Computed values

| formula | symmetry | case | functional | remark | result |
|---|---|---|---|---|---|
| monoclinic CaZrSi2O7 | C2 | calculated at 300 K | r2SCAN | - | lattice thermal conductivity along the a axis 3.3 W m⁻¹ K⁻¹; b-direction phonon thermal conductivity kph 2.5 W m⁻¹ K⁻¹; κL along c 4.0 W m⁻¹ K⁻¹ |
| tetragonal Ba11In6O3 | I4/mcm | calculated at 300 K | r2SCAN | metallic, and in good metals electrons carry most of the heat; the lattice part leaves out scattering by electrons, so may be too high | lattice thermal conductivity (kL) 0.63 W m⁻¹ K⁻¹; lattice thermal conductivity κ_pure of isotopically pure material 0.63 W m⁻¹ K⁻¹; lattice thermal conductivity κL for 100 nm grains 0.54 W m⁻¹ K⁻¹; lattice thermal diffusivity 0.52 mm²/s; isochoric heat capacity Cv 1.21 MJ/(m³ K); heat-capacity-weighted mean anharmonic linewidth relative to frequency (%) 6.7 |
| orthorhombic MgP2 | Pna2_1 | calculated at 300 K | r2SCAN | - | lattice thermal conductivity (kL) 13 W m⁻¹ K⁻¹; lattice thermal conductivity κ_pure of isotopically pure material 13 W m⁻¹ K⁻¹; lattice thermal conductivity κL for 100 nm grains 5.7 W m⁻¹ K⁻¹; lattice thermal diffusivity 8.2 mm²/s; isochoric heat capacity Cv 1.53 MJ/(m³ K); heat-capacity-weighted mean anharmonic linewidth relative to frequency (%) 0.92 |
| tetragonal Be2TeS | I-42d | calculated at 300 K | r2SCAN | - | lattice thermal conductivity along the a axis 31 W m⁻¹ K⁻¹; b-direction phonon thermal conductivity kph 31 W m⁻¹ K⁻¹; κL along c 35 W m⁻¹ K⁻¹ |